{"compound": "α-aluminium oxide", "space_group": "R-3c, no. 167", "system": "Hf_Al–Zr_Al complex, lowest-energy configuration for each charge state", "method": "DD-r²SCAN", "remark": "not checked against measurements", "relaxation volume for q = +1, EF at the VBM [Å^3]": 21.7, "trace of the relaxation volume tensor for q = +1, EF at the CBM [Å^3]": 29.8}
{"compound": "4H-SiC", "space_group": "P63mc", "system": "N on C's site next to P on C's site, in its lowest form at each charge", "method": "r2SCAN meta-GGA", "remark": "not checked against measurements", "relaxation volume for q = +1, EF at the VBM [Å^3]": 9.8, "trace of the relaxation volume tensor for q = +1, EF at the CBM [Å^3]": 10.2, "dE_f/dε_∥ ((001) biaxial strain, tension positive, charge state +1, EF = E_VBM) [meV/%]": -283, "lowest slope of formation energy vs. tensile strain among defect orientations, uniaxial stress along [100], charge +1, Fermi level at the valence band maximum [meV/%]": -123, "formation energy change per unit tensile strain under [100] uniaxial stress, highest value over orientations, q = +1, EF at the valence band maximum [meV/%]": -94}
{"compound": "monoclinic ZrO2", "space_group": "P21/c", "system": "Ca on Zr's site next to Ti on Zr's site, in its lowest form at each charge", "method": "HSE06 hybrid DFT", "remark": "not checked against measurements", "relaxation volume for q = -2, EF at the VBM [Å^3]": 4.2, "trace of the relaxation volume tensor for q = -2, EF at the CBM [Å^3]": 5.4, "dE_f/dε_∥ ((001) biaxial strain, tension positive, charge state -2, EF = E_VBM) [meV/%]": -92, "first derivative of the defect formation energy with respect to tensile strain, [100] uniaxial stress, q = -2, Fermi level pinned at the top of the valence band [meV/%]": -93}
{"compound": "zinc(II) oxide (ZnO)", "system": "Pd_Zn defect, lowest-energy configuration for each charge state", "method": "HSEsol", "remark": "not checked against measurements", "relaxation volume for q = +1, EF at the VBM [Å^3]": 6.6, "trace of the relaxation volume tensor for q = +1, EF at the CBM [Å^3]": 8.9, "dE_f/dε_∥ ((001) biaxial strain, tension positive, charge state +1, EF = E_VBM) [meV/%]": -84, "first derivative of the defect formation energy with respect to tensile strain, [100] uniaxial stress, q = +1, Fermi level pinned at the top of the valence band [meV/%]": -23}
{"compound": "gallium(III) nitride (GaN)", "system": "Ca_Ga–Va_N complex, lowest-energy configuration for each charge state", "method": "r2SCAN meta-GGA", "remark": "not checked against measurements", "relaxation volume for q = +1, EF at the VBM [Å^3]": 11.0, "trace of the relaxation volume tensor for q = +1, EF at the CBM [Å^3]": 16.7, "dE_f/dε_∥ ((001) biaxial strain, tension positive, charge state +1, EF = E_VBM) [meV/%]": -263, "lowest slope of formation energy vs. tensile strain among defect orientations, uniaxial stress along [100], charge +1, Fermi level at the valence band maximum [meV/%]": -95, "formation energy change per unit tensile strain under [100] uniaxial stress, highest value over orientations, q = +1, EF at the valence band maximum [meV/%]": -76}
{"compound": "monoclinic hafnium dioxide", "system": "N_O–Nb_Hf complex, lowest-energy configuration for each charge state", "method": "HSE06 hybrid DFT", "remark": "the pair may not be bound; not checked against measurements", "relaxation volume for q = -2, EF at the VBM [Å^3]": 5.0, "trace of the relaxation volume tensor for q = -2, EF at the CBM [Å^3]": 4.9}
{"compound": "diamond cubic Si", "space_group": "Fd-3m", "system": "Ga on Si's site next to Sn on Si's site, in its lowest form at each charge", "method": "HSE06 hybrid DFT", "relaxation volume for q = +1, EF at the VBM [Å^3]": 15.3, "trace of the relaxation volume tensor for q = +1, EF at the CBM [Å^3]": 12.5, "dE_f/dε_∥ ((001) biaxial strain, tension positive, charge state +1, EF = E_VBM) [meV/%]": -118, "lowest slope of formation energy vs. tensile strain among defect orientations, uniaxial stress along [110], charge +1, Fermi level at the valence band maximum [meV/%]": -107, "formation energy change per unit tensile strain under [110] uniaxial stress, highest value over orientations, q = +1, EF at the valence band maximum [meV/%]": -4}